How well do first-principles methods describe arsenopyrite-type RhP2 (P21/c)?

Band gap: calculated: r2SCAN meta-GGA 0.45 eV; rev-vdW-DF2 0.40 eV; rSCAN 0.40 eV; DFT (PBEsol) 0.45 eV; GLLB-SC 0.59 eV; GW (G0W0 from r2SCAN) 0.88 eV; v2-sregTM 0.43 eV; optB88-vdW 0.49 eV; WC 0.44 eV; SCAN+rVV10 0.52 eV; DFT-LDA 0.47 eV; PBEsol+DMFT 0.38 eV; HSE06 hybrid DFT 0.82 eV; r2SCAN+rVV10 0.48 eV | expt.: 1.0 eV (optical gap, powder, 298 K, approximate, diffuse reflectance)
Density: calculated: r2SCAN meta-GGA 6.04 g/cm³; HSE06 hybrid DFT 6.17 g/cm³; r2SCAN+rVV10 6.08 g/cm³ | expt.: 6.12 g/cm³ (arsenopyrite, 298 K); 6.053 g/cm³ (arsenopyrite, 298 K); 6.119 g/cm³ (x-ray)